Formula  Symmetry  System  Method  Remark  ΔE_sub [eV]
rock salt ZrN  -  In_Zr, 1 out of 16  SevenNet-0 (machine-learned potential)  -  4.96
Nb2V3Fe  R-3m, rhombohedral  Os_Fe, 1 out of 4  DFT-HSE06  doubtful: it includes the strain energy of another functional's geometry  -2.51
stannite Cu2CdSnSe4  -  As_Se, 1 out of 16  optPBE-vdW  doubtful: it includes the strain energy of another functional's geometry  0.96
CuIrS2  P2_1/m, monoclinic  Ti_Ir, 1 out of 8  DFT-HSE06  doubtful: it includes the strain energy of another functional's geometry  -1.87
Sc4Te4Se  C2/m, monoclinic  I_Te (5-fold site), 1 out of 12  MACE-MPA-0 (machine-learned potential)  -  0.61
α-Mg2C3  -  Pb_Mg, 1 out of 16  DFT (LDA)  doubtful: it includes the strain energy of another functional's geometry  3.48
Li2InGaSe4  I-4, tetragonal  Si_Ga, 1 out of 5  BEEF-vdW  doubtful: it includes the strain energy of another functional's geometry  1.82
Fe4Al3Si  P4/mmm, tetragonal  In_Al (14-fold site), 1 out of 12  TM  doubtful: it includes the strain energy of another functional's geometry  1.94
WC-type ZrTe  -  Mn_Zr, 1 out of 18  optB86b-vdW  doubtful: it includes the strain energy of another functional's geometry  2.65
L12 TiRh3  -  In_Ti, 1 out of 8  DFT-PBEsol  -  2.07
V2MoMn  Fm-3m, cubic  Fe_Mn, 1 out of 8  DFT-HSE06  -  -0.51
WPt6Cu  P4/mmm, tetragonal  Ni_Cu, 1 out of 4  PET-OMat-S (machine-learned potential)  -  0.39
SnS  P4/m, tetragonal  Sb_S (site 1 of 2), 1 out of 16  SevenNet-l3i5 (machine-learned potential)  doubtful: it includes the strain energy of another functional's geometry  1.19
NbPt  P4/mmm, tetragonal  Zr_Nb, 1 out of 16  MACE-MPA-0 (machine-learned potential)  -  -0.24
Co5Ni2Ge4  P3m1, trigonal  Pt_Co (next to 7 Co, 6 Ge and 1 Ni), 1 out of 15  DFT-r2SCAN  -  -0.32
Bi3InS6  Cm  I substituting for S (site 3 of 6), 1 in 18  r2SCAN+D3(BJ)  -  0.72